First-principles data

compound & system & functional & remark & adsorbate-induced vacuum level shift relative to the adsorbate-free surface [eV] \\
\hline
hydroxylated α-cristobalite SiO2(101) (single silanols, 4.9 OH/nm²) & reacted N,N'-diisopropyl-N'',N''-dimethylguanidine (turned into C9H22N3 (with H from the slab, with no bond to the surface)), coverage 0.61 per nm² & r²SCAN on r²SCAN+rVV10 geometries & other products may be lower & -1.15 \\
Si(100)-(2×1) with two H atoms per dimer, one at each end & adsorbed product of the step Si-H* + SiCl4 → Si-SiCl3* + HCl, coverage 0.85 per nm² & r²SCAN on r²SCAN+rVV10 geometries & the product may have lower forms & 0.35 \\
clean amorphous Al2O3 surface & reacted SiH4 (split into SiH3 (on O) and H (on Al)), coverage 0.90 per nm² & r²SCAN on r²SCAN+rVV10 geometries & one small patch, and a learned potential made the glass; other products may be lower & -0.14 \\
hydroxylated m-HfO2(-111) with terminal and bridging OH coverages of 2.3 and 2.3 nm⁻² & intact adsorbed BF3, coverage 0.76 per nm² & r²SCAN on r²SCAN+rVV10 geometries & - & 0.45 \\